Simulation summary

Within r2SCAN+U, monoclinic CaO12Sr3V4 (P2/m, #10) is found to have a V 3d orbital occupancy per atom of 3.0, a centroid of the occupied V 3d PDOS (E_VBM = 0) of -3.78 eV, an O 2p orbital occupancy per atom of 5.1 and a centroid of the occupied O 2p PDOS (E_VBM = 0) of -3.66 eV. Within r2SCAN+rVV10, triclinic C7H3O2N2Cl (P-1, #2) is found to have a main component V_zz of the EFG tensor at Cl of 37.3 ×10²¹ V/m², an EFG asymmetry parameter η at the Cl site of 0.20, an absolute value of the nuclear quadrupole coupling constant of chlorine of 73.6 MHz and a highest NQR transition frequency for Cl of 37.0 MHz. SrSc2O4 (C2/c) was studied in DFT (r2SCAN), where its ⟨q_Bader⟩(Sr) equals 1.61 e, its ⟨q_Bader⟩(Sc) equals 2.05 e and its ⟨q_Bader⟩(O) equals -1.43 e. Within DFT (r2SCAN), Cu3Au7Al2 (P-1) is found to have a N(E_F) including spin-orbit coupling of 0.26 per eV per atom. Ti2VAlC (P4/mmm) was studied in DFT (r2SCAN) (remark: metallic, and in good metals electrons carry most of the heat), where its Pugh ratio (K/G) equals 1.53, its speed of sound (longitudinal) equals 8.36 km s⁻¹, its transverse speed of sound equals 4.94 km s⁻¹, its mean acoustic wave velocity equals 5.47 km s⁻¹, its Debye temperature equals 677 K and its theoretical minimum κ_L equals 1.8 W/(m·K). trigonal C2HfSc3Se2 (P3m1, #156) was studied in DFT (r2SCAN), where its lightness (L*) equals 70, its CIELAB a* (+ red, − green) equals -1, its CIE b* equals 4 and its CIELAB chroma C* equals 4. C20H26MnN4O12S2 (P-1) was studied in r2SCAN+rVV10, where its ⟨q_Bader⟩(N) equals -1.37 e, its ⟨q_Bader⟩(H) equals 0.32 e, its ⟨q_Bader⟩(Mn) equals 1.58 e, its ⟨q_Bader⟩(C) equals 0.20 e, its ⟨q_Bader⟩(O) equals -1.37 e and its ⟨q_Bader⟩(S) equals 4.06 e. Within DFT (r2SCAN), Zr2V12P7 (P-6) is found to have a ⟨q_Bader⟩(Zr) of 1.54 e, a ⟨q_Bader⟩(V) of 0.78 e and a ⟨q_Bader⟩(P) of -1.78 e. Within DFT (r2SCAN), monoclinic Pd3SbZn (P21/m, #11) is found to have a volume-normalized absorption cross section of a small nanosphere in water (400–700 nm) of 21 μm²/μm³ and a volume-normalized absorption cross section of a small nanosphere in water (700–1350 nm) of 6.0 μm²/μm³. monoclinic CaEu2O6Sb (P21/c, #14) was studied in DFT (r2SCAN), where its shear modulus of elasticity equals 68.0 GPa, its Young's modulus equals 175 GPa, its Poisson's ratio (μ) equals 0.29, its ρ_calc equals 6.82 g/cm^3, its bulk modulus B equals 138 GPa and its universal anisotropy index (5G_V/G_R + K_V/K_R − 6) equals 0.15. Rb2NpBr2Cl4 (I4/mmm) was studied in r2SCAN+rVV10, where its m_e* (DOS) equals 22 m_0, its effective conduction band density of states (300 K) equals 2.6e+21 per cm³, its energy offset of the next same-spin conduction band equals 0.00 eV, its m_h* equals 40 m_0, its hole density-of-states effective mass equals 22 m_0 and its N_v at 300 K equals 2.6e+21 per cm³. Within DFT (r2SCAN), TaP2 (C2/m) is found to have a reflectance (λ = 450 nm) of 45 %, a reflectance (λ = 550 nm) of 47 %, a reflectance (λ = 633 nm) of 46 % and a reflectance (λ = 650 nm) of 45 %. orthorhombic Br4LiNp (Imma, #74) was studied in r2SCAN+rVV10, where its spacing between the uppermost valence band and the next one of like spin equals 0.00 eV. rhombohedral EuO24P6Zr4 (R-3, #148) was studied in DFT (r2SCAN), where its average volume per atom equals 14.8 Å³ per atom. Within DFT (r2SCAN), Tm3Mn3Ga2Si (P-62m) is found to have a net magnetisation without the 4f contribution of 0.00 μB per formula unit. Within DFT (r2SCAN), monoclinic CuNiZr2 (Pm, #6) is found to have a DOS at E_F of 0.82 per eV per atom. monoclinic AgIn2La2 (C2/m, #12) was studied in DFT (r2SCAN), where its formation enthalpy equals -0.56 eV per atom. Within DFT (r2SCAN), orthorhombic Ba3Rh2Sn2 (Pbcm, #57) is found to have a d_NN(Rh–Sn) of 2.75 Å, a d_NN(Ba–Rh) of 3.03 Å and a d_NN(Ba–Sn) of 3.35 Å. LaTc2C2 (Fddd) was studied in DFT (r2SCAN), where its d_NN(Tc–C) equals 2.07 Å and its d_NN(La–C) equals 2.83 Å. Within DFT (r2SCAN), Ba2Pt6SnP (C2/m) is found to have an incompressibility of 109 GPa. Within DFT (r2SCAN), Sr4Ga2O7 (P21/c) is found to have a d_NN(Ga–O) of 1.80 Å and a d_NN(Sr–O) of 2.44 Å. Within r2SCAN + SOC, enargite-type copper thiophosphate is found to have a valence-band spin-splitting energy of 0.00 meV and a magnitude of the conduction-band spin splitting of 0.00 meV. orthorhombic MnN2W (Pbcm, #57) was studied in DFT (r2SCAN), where its computed bandgap equals 0.59 eV. Within r2SCAN+rVV10, Cs2SrZn2S4 (C2/m) is found to have a conduction-band effective mass of 0.33 m_0.